First-principles data

Formula & Method & Remark & Result \\
\hline
Zr-La-O glass (cation ratio Zr:La = 60:40) & r²SCAN with HSE06's shift & a learned potential made the glass & calculated Tauc band gap 5.21 eV; refractive index at 633 nm 2.115 \\
Si-Al-O glass (cation ratio Si:Al = 57:43) & r²SCAN with HSE06's shift & a learned potential made the glass & calculated Tauc band gap 6.53 eV; refractive index at 633 nm 1.534 \\
gallium-silicon-arsenic-selenium glass (9 at.% Ga, 36 at.% Si, 6 at.% As and 49 at.% Se) & r²SCAN+rVV10 & a learned potential made the glass & ρ 3.617 g/cm³; modulus of elasticity 30.1 GPa; mean coordination number (MCN) 3.03; mean bond length 2.351 angstrom; energy of formation -0.290 eV atom⁻¹ \\
Zr-Bi-Nb-O glass (cation ratio Zr:Bi:Nb = 50:40:10) & r²SCAN with HSE06's shift & a learned potential made the glass & calculated Tauc band gap 3.74 eV; refractive index at 633 nm 2.312 \\